LDA predicts that Sc2CuGa3 in P3m1, No. 156 has a formation enthalpy of -0.66 eV/atom.

PBEsol gives NbSiC2 in R3m, No. 160 a formation enthalpy of 0.12 eV/atom.

PBEsol predicts that TaVGe in Imma, No. 74 has a formation enthalpy of -0.30 eV/atom.

r2SCAN gives Mg2RuPdZn in Imm2, No. 44 a formation enthalpy of -0.17 eV/atom.

LAK gives Ni2AgCu3Al2 in R3m (remark: doubtful: it includes the strain energy of another functional's geometry) a formation enthalpy of -0.10 eV/atom.

PBEsol predicts that PbCd2SnSe4 in Fmmm, No. 69 has a formation enthalpy of -0.47 eV/atom.

WC predicts that Pb5ZnS3Te3 in P3m1 has a formation enthalpy of -0.39 eV/atom.

rev-vdW-DF2 gives SnZnTe2 in P63mc a formation enthalpy of -0.23 eV/atom.

r2SCAN+SOC gives AgCuGa2Te3Se in Pc, No. 7 (remark: doubtful: it includes the strain energy of another functional's geometry) a formation enthalpy of -0.34 eV/atom.

r2SCAN predicts that Ag12Sn3Sb in Fmm2, No. 42 (remark: doubtful: it includes the strain energy of another functional's geometry) has a formation enthalpy of 0.03 eV/atom.

LDA gives CsAg2PS4 in I-42m, No. 121 (remark: doubtful: it includes the strain energy of another functional's geometry) a formation enthalpy of -0.54 eV/atom.

MACE-MPA-0 (machine-learned potential) gives TiNbRh2Cu in Ama2 a formation enthalpy of -0.34 eV/atom.